SnGeTe2 (R-3m) | DFT-LDA | volume: 28.3 Å³/atom
1T-tantalum disulfide, -2.25% uniaxial strain along [11-20] | rev-vdW-DF2 | density of states within about 0.2 eV of the Fermi level: 0.467 states/eV per atom | mean Fermi velocity: 5.582 10⁵ m/s | energy relative to the unstrained cell: 5.233 meV/atom | uniaxial stress, positive in tension: -3.941 GPa
tetragonal CoNi5 (P4/mmm), +1% biaxial strain in the (001) plane | r2SCAN meta-GGA | density of states within about 0.2 eV of the Fermi level: 1.103 states/eV per atom | spin polarisation near the Fermi level: -76.55 % | largest spin moment on one atom: 1.950 μB | energy relative to the unstrained cell: 1.773 meV/atom | mean in-plane stress, positive in tension: 2.831 GPa
monoclinic SrCa5Pt3Li3 (Cm), at 0.5 GPa | HSE06 hybrid DFT | calculated band gap: 0.00 eV
cubic Ga4As3Bi (P-43m), +1.5% shear strain between [001] and [110] | r2SCAN meta-GGA (remark: doubtful: the k-mesh, or the interpolation on it, may be too coarse) | energy relative to the unstrained cell: 0.615 meV/atom | shear stress: 0.630 GPa
MgCd3S2Se2 (R3m), +2% biaxial strain in the (0001) plane | r2SCAN meta-GGA | volume: 21.5 Å³/atom
K2NaSnOF5 (I4mm) | r2SCAN meta-GGA | mean electron mass: 0.59 m_e
cubic cesium manganese chloride (Pm-3m), +3% biaxial strain in the (001) plane, other dimensions held | HSE06 hybrid DFT | largest spin moment on one atom: 4.556 μB
tetragonal TaNi7 (I4/mmm) | PBEsol+DMFT | largest lasting moment of a d shell in the paramagnet: 0.260 μB | largest instantaneous moment of a d shell: 1.031 μB | mass enhancement of the quasiparticles: 1.820
orthorhombic TaRuCoPt (Pmmm) | SevenNet-0 (machine-learned potential) | lowest optical phonon at the zone centre (negative if imaginary): 73.86 cm⁻¹
tetragonal Na2TlCl5 (I4mm) | r2SCAN+D3(BJ) | onset of strong absorption (10 per μm): 3.472 eV | reflectance at 589 nm: 5.338 % | refractive index at 589 nm: 1.601 | extinction coefficient at 589 nm: 0.000 | refractive index at 193 nm: 1.481 | extinction coefficient at 193 nm: 0.030
orthorhombic SrSnO3 (Pnma), +5.4% shear strain between [001] and [010] | DFT-LDA | mean electron mass: 0.38 m_e
MoN (P63/mmc), +0.8% uniaxial strain along [1-100] | HSE06 hybrid DFT | density of states within about 0.2 eV of the Fermi level: 0.278 states/eV per atom | energy relative to the unstrained cell: 1.160 meV/atom | uniaxial stress, positive in tension: 4.735 GPa
cubic Ti2Co6B (Fm-3m) | WC | energy of formation: -0.43 eV/atom
tetragonal Eu2Zn7Al (P-4m2), +2% uniaxial strain along [110] | PBEsol+SOC (remark: doubtful) | density of states within about 0.2 eV of the Fermi level: 1.168 states/eV per atom
tetragonal MnPt3Ni4 (P4/mmm) | DFT-LDA (remark: not the ground state; doubtful: the cell isn't fully relaxed) | orbital moment of the most magnetic element: 0.011 μB | Poisson's ratio (Hill average): 0.221 | longitudinal speed of sound in a polycrystal: 4.261 km/s | transverse speed of sound in a polycrystal: 2.549 km/s | elastic Debye temperature: 366.3 K
orthorhombic Nb8Pt (Fmmm) | r2SCAN+SOC | volume: 17.6 Å³/atom
Co5WSi4 (P4/mmm) | HSE12s | density of states within about 0.2 eV of the Fermi level: 0.160 states/eV per atom | spin polarisation near the Fermi level: 11.88 % | largest spin moment on one atom: 1.797 μB
orthorhombic VCrPt14 (Imm2) | DFT (PBEsol) | energy of formation: -0.12 eV/atom
tetragonal TiNi3 (I4/mmm) | r2SCAN meta-GGA (remark: doubtful: it includes the strain energy of another functional's geometry) | energy of formation: -0.40 eV/atom; vs experimental value: TiNi3 (D024, P63/mmc): formation enthalpy = -140 kJ/mol
AgCuS (Pnma) | mBEEF | hole mass (harmonic mean over directions): 0.650 m_e
trigonal HfMn3Mg8 (P3m1) | r2SCAN meta-GGA | volume: 21.0 Å³/atom
rhombohedral PtNi2Ge4 (R-3m), +2.4% biaxial strain in the (0001) plane, other dimensions held | r2SCAN meta-GGA | calculated band gap: 0.00 eV
tetragonal Sn2SeO5 (P-42_1c) | r2SCAN meta-GGA | mean electron mass: 1.47 m_e
rhombohedral Ba3Be3As2PH3 (R3), +0.8% biaxial strain in the (10-10) plane | HSE06 hybrid DFT | calculated smallest direct gap: 2.658 eV | energy relative to the unstrained cell: 0.853 meV/atom | mean in-plane stress, positive in tension: 1.030 GPa
monoclinic Hf2PtS2Se4 (Cm), +2% uniaxial strain along [001] | r2SCAN+D3(BJ) | longest distance from Se to its first shell of neighbours: 2.708 Å | mean transverse strain: -0.526 %
POCl3 (Pmn21) | B3LYP | calculated band gap: 6.70 eV
triclinic Ag2AlGaSSe3 (P1) | PET-MAD-S 1.6 (machine-learned potential) | volume: 23.7 Å³/atom
tetragonal Fe3Pd4Si (I4/mmm) | PET-OMat-S (machine-learned potential) (remark: not the ground state) | volume: 13.8 Å³/atom
orthorhombic GaAlSe3 (Cmc2_1), +1.2% biaxial strain in the (010) plane | r2SCAN+D3(BJ) | volume: 23.1 Å³/atom
Hf2TiPd4Bi4 (Pm) | DFT (PBEsol) | energy of formation: -0.40 eV/atom
cubic HfFe2Al (Fm-3m) | HSE06 hybrid DFT | net moment: 0.24 μB/atom